Ag2ZnSiTe4 [I-4], temperature: 600, bands: hse06, carriers: holes, doping: 19 by phonons at Γ and the response to a field (r2SCAN) -> static permittivity, as AMSET was given it 11.3, polar phonon's effective energy 21 meV
Ga4As3P [P-43m] by phonons at Γ and the response to a field (r2SCAN) -> static permittivity, as AMSET was given it 12.9, polar phonon's effective energy 39 meV
wurtzite zinc oxide by phonons at Γ and the response to a field (r2SCAN) -> static permittivity, as AMSET was given it 9.1, polar phonon's effective energy 70 meV
Na2AuP [Cmcm], temperature: 600, bands: hse06, carriers: electrons, doping: 19 by phonons at Γ and the response to a field (r2SCAN) -> static permittivity, as AMSET was given it 21.7, polar phonon's effective energy 23 meV